When CdF2 (Fm-3m) is measured, the electron mass is 0.4 m_e. At the PBEsol level, cubic cadmium(II) fluoride shows a m_e* of 0.37 m0.

In the lab, CaF2 (Fm-3m) at ambient pressure shows a = 5.45 Å and a density of 3.18 g/cm³ (natural). At the PBEsol level, fluorite calcium fluoride (P = 16 GPa) shows an a of 5.179 Å, a mass density of 3.733 g/cc, an avg. NN distance r_NN of 2.243 Å, a shortest bond length from Ca to its first coordination sphere of 2.243 Å, a longest Ca–neighbour distance in the first coordination sphere of 2.243 Å and a relative change in volume ΔV/V_0 of -12.66 %.